Computed values

Calculations on LaSeO4F (C2/m) with r2SCAN yield a high-frequency dielectric constant ε∞ of 2.76, an ionic permittivity of 5.22, a refractive index n of 1.66, a birefringence Δn of 0.042, a normal-incidence reflectance below the band gap of 0.062 and a clamped-ion polarisability of 10.5 Å³ per formula unit.

Calculations on AgBO2 (C2/c) with r2SCAN and r2SCAN+rVV10 yield a high-frequency dielectric constant ε∞ of 3.59, an ionic permittivity of 3.34, a refractive index n of 1.89, a birefringence Δn of 0.077, a normal-incidence reflectance below the band gap of 0.095 and a clamped-ion polarisability of 5.28 Å³ per formula unit.

With HSE06, we obtain for MnGeS4 (C2/m) a high-frequency dielectric constant ε∞ of 10.3, a refractive index n of 3.21, a birefringence Δn of 1.244, a normal-incidence reflectance below the band gap of 0.275 and a clamped-ion polarisability of 20.7 Å³ per formula unit.

Calculations on FeYGe2O7 (C2/m) with HSE06 yield a high-frequency dielectric constant ε∞ of 3.66, a refractive index n of 1.91, a birefringence Δn of 0.058, a normal-incidence reflectance below the band gap of 0.098 and a clamped-ion polarisability of 15.3 Å³ per formula unit.

With r2SCAN, we obtain for KB3H8 (Cmcm) (remark: has imaginary modes) a high-frequency dielectric constant ε∞ of 2.53, a refractive index n of 1.59, a birefringence Δn of 0.082, a normal-incidence reflectance below the band gap of 0.052, a clamped-ion polarisability of 9.37 Å³ per formula unit and a highest LO frequency of the IR-active modes of 2571 cm⁻¹.

Calculations on Bi2CaBa2 (Cmc21) with r2SCAN and r2SCAN+rVV10 yield a high-frequency dielectric constant ε∞ of 8.47, an ionic permittivity of 6.46, a refractive index n of 2.91, a birefringence Δn of 0.065, a normal-incidence reflectance below the band gap of 0.239 and a clamped-ion polarisability of 36.9 Å³ per formula unit.

Calculations on ZnSnTeO6 (P321) with HSE06 yield a high-frequency dielectric constant ε∞ of 3.81, a refractive index n of 1.95, a birefringence Δn of 0.087, a normal-incidence reflectance below the band gap of 0.104 and a clamped-ion polarisability of 12.0 Å³ per formula unit.

Calculations on GeSi2As3 (C2/m) with HSE06 yield a high-frequency dielectric constant ε∞ of 9.90, a refractive index n of 3.15, a birefringence Δn of 0.474, a normal-incidence reflectance below the band gap of 0.268 and a clamped-ion polarisability of 24.8 Å³ per formula unit.

With r2SCAN and HSE06, we obtain for CuY2O4 (I4/mmm) a high-frequency dielectric constant ε∞ of 4.51, an ionic permittivity of 13.6, a refractive index n of 2.12, a birefringence Δn of 0.276, a normal-incidence reflectance below the band gap of 0.129 and a clamped-ion polarisability of 11.1 Å³ per formula unit.

Experiment gives Ca2Nb2O7 (P21) a refractive index of 1.97 (single crystal, least principal value). With r2SCAN, we obtain for Ca2Nb2O7 (P-1) a high-frequency dielectric constant ε∞ of 3.47, an ionic permittivity of 6.88, a refractive index n of 1.86, a birefringence Δn of 0.123, a normal-incidence reflectance below the band gap of 0.091 and a clamped-ion polarisability of 17.5 Å³ per formula unit.

With HSE06, we obtain for AgBaP3O9 (P212121) a high-frequency dielectric constant ε∞ of 2.59, a refractive index n of 1.61, a birefringence Δn of 0.008, a normal-incidence reflectance below the band gap of 0.055 and a clamped-ion polarisability of 16.8 Å³ per formula unit.

With r2SCAN and r2SCAN+rVV10, we obtain for C18H16N14O2Zn (P-1) a high-frequency dielectric constant ε∞ of 3.16, an ionic permittivity of 1.06, a refractive index n of 1.78, a birefringence Δn of 0.528, a normal-incidence reflectance below the band gap of 0.078 and a clamped-ion polarisability of 46.6 Å³ per formula unit.